First-principles data

Q: What does r2SCAN+rVV10 give for an individual silver atom adsorbed on Si(111) whose outermost atoms are each terminated by one fluorine atom (remark: may depend on the cell and k-mesh; an idealized termination)?
A: The shortest adatom–F bond length at the global-minimum site is 2.57 angstrom, the Δz from the clean surface's topmost atom, at the most stable binding site is -0.01 angstrom, the Bader partial charge at the energetically preferred site is 0.38 e and the magnitude of the adatom's Hirshfeld magnetic moment (spin only) at the lowest-energy site is 0.15 Bohr magnetons.

Q: What does r2SCAN on HSE06 geometries give for a complex of a substitutional F impurity at the N site and a substitutional B impurity at the Ga site in gallium nitride (GaN) (charge +1, spin 1/2, about C1 symmetry, nucleus: N with 4 Ga at 1.94 to 1.96 Å, 1.96 Å from the atom with the most spin) (remark: this charge is never the stable one)?
A: The ¹⁴N NQCC is 0.29 MHz and the local spin population from Voronoi analysis is 0.051 electrons.

Task: estimate the r²SCAN result for an In atom (bonded to 5 O; 2.91 Å from the defect) at interstitial H (charge +1; as a hydroxyl; nearest metals Zn at 2.3 Å, Zn at 2.5 Å, In at 2.6 Å, In at 2.9 Å and Zn at 2.9 Å) in amorphous In-Zn oxide (In:Zn = 1:3) (remark: such values missed their lab check, which had only other elements; a learned potential made the glass; includes a lasting rearrangement of the glass).
Answer: nuclear quadrupole interaction constant C_Q(¹¹⁵In) 245 MHz and quadrupole asymmetry parameter η 0.59

Q: What does optB88-vdW//rev-vdW-DF2 give for CHCNH* → CHCN* + H* on θ-CuAl2(101) (Al/Cu-terminated) (remark: not checked against measurements)?
A: The energy of reaction with all species adsorbed separately is -0.29 eV.

Q: What does ωB97X-D3(BJ) give for the gas-phase oxidative addition of Si2H6 to the acetylacetonate complex Rh(C2H4)2(acac), yielding Rh(C2H4)2(SiH3)2(acac) (acac: acetylacetonate)?
A: The ΔrS(298 K, 1 bar) is -178.4 J/(mol K) and the reaction zero-point energy change ΔE_ZPE is 11.4 kJ mol⁻¹.

Q: What does optB88-vdW//rev-vdW-DF2 give for Zr(CH3CH(CH2)CH3)Cp2Cl adsorbed on Al-terminated D023-ZrAl3(110) (remark: the same calculation in rev-vdW-DF2 missed its lab check)?
A: The formation energy w.r.t. Zr(s) + CH4(g) + HCl(g) + H2(g) is 9.24 eV.

Q: What does HSE06 ΔSCF on r2SCAN+rVV10 geometries give for a Zr atom (in C7H12NOZr; bonded to O, N and 5 C, and to O of the surface) of the adsorbed product of the step O-Zr(C5H5)(NMe2)2* + H2O → O-Zr(C5H5)(NMe2)(OH)* + HNMe2 (earlier: ZrCp(NMe2)3 binds at O-H and loses NMe2 as HNMe2) on a-Ta2O5 (4.7 OH/nm²) (0.79 nm⁻² coverage) (remark: its lab check passed, but had no case like this; one small patch, and a learned potential made the glass; the surface is metastable, as it has a lower form; its calibration, in a metal, may not carry over; the product may have lower forms; less sure for a transition metal in a compound)?
A: The binding energy Eb of the zirconium 3d5/2 level with respect to the vacuum level of the surface without adsorbates (calibrated to one measured line) is 185.81 eV.

Q: What does HSE06 on r2SCAN+rVV10 geometries give for zinc blende AlN with Li on 12.5% of the cation sites and Ta on 12.5% of the cation sites (stress-free, one quasi-random Al36Li6Ta6N48 cell) (remark: this method missed its lab check)?
A: The calculated E_gap (counting any defect levels) is 1.69 eV.

Q: What does detailed balance with unit sticking on rev-vdW-DF2 give for Al(CH3CH(CH2)CH3)2(iPr-amd) adsorbed on Al-terminated Ni2Al3(10-11) (iPr-amd: N,N'-diisopropylacetamidinate) (remark: this method missed its lab check on binding energies; some starts fell apart, so it may be short-lived)?
A: The lg(k_des/s⁻¹) at T = 200 °C is 4.9, the lg(k_des/s⁻¹) at T = 300 °C is 7.8 and the lg(k_des/s⁻¹) at T = 400 °C is 9.9.

Q: What does DD-r2SCAN give for a complex of a Si monovacancy and a substitutional Cl impurity at the C site in 4H-silicon carbide (space group P63mc) (C_h–Si_k site pair, total magnetization 2 μ_B (q = +1) and 1 μ_B (q = 0)) (remark: the spin is unsure)?
A: The transition level ε(1+/0) measured from the VBM is 1.66 eV and the transition level ε(1+/0) measured down from the CBM is 1.85 eV.

Task: estimate the LC-ωPBE-D3(BJ)/SMD//B3LYP-D4 result for the aqueous cleavage of the Si-H bond of Si(GeH3)3-H (a cluster model of SiGe) by NH2O⁻ (3 further explicit waters, etchant at 1 mol/L, associative path) (remark: this method missed its lab check).
Answer: maximum Gibbs energy rise from the reactants or any minimum to a later transition state at 25 °C 77.4 kJ mol⁻¹ and log10(k_Eyring/s⁻¹) per bond at 25 °C with 1 mol/L etchant -0.8

Task: estimate the PBEsol on r2SCAN+rVV10 geometries result for a shorted capacitor of wurtzite Al0.67Sc0.33N (0001) between Ti-ended TiN(111) electrodes (8 cation planes thick, ordered alloy with zigzag chains of the rarer cation, rock-salt TiN strained to fit the film, abrupt single-domain model, with Hf in place of all the outermost cations at its top interface, polarized toward the top interface) (remark: not checked against measurements; the electrode is strained by up to 5.6%).
Answer: change in electron barrier height at the top interface relative to the stoichiometric interface -0.82 eV